S6Sn2Zr in R-3, No. 148
functional: DFT (LDA)
calculated band gap: 0.29 eV

GaSc in Pnma, No. 62
functional: vdW-DF-cx
calculated band gap: 0.00 eV

AsO6SbSr in P-31m, No. 162
functional: r²SCANh
calculated band gap: 4.38 eV

Sr2Sc2O5 in P4/mmm, -3% uniaxial strain along [100], other dimensions held
functional: DFT-HSE06
calculated band gap: 3.55 eV

Al2CuPS2 in I-4m2, No. 119
functional: HSE12
calculated band gap: 2.67 eV

Nb6V7 in R-3m, No. 166
functional: DFT-HSE06
calculated band gap: 0.00 eV

Al2GaTe3 in C2/m, No. 12
functional: HSE06+D3
calculated band gap: 2.10 eV

FePt3 in I4/mmm, +0.75% biaxial strain in the (001) plane
functional: HSE12s
calculated band gap: 0.00 eV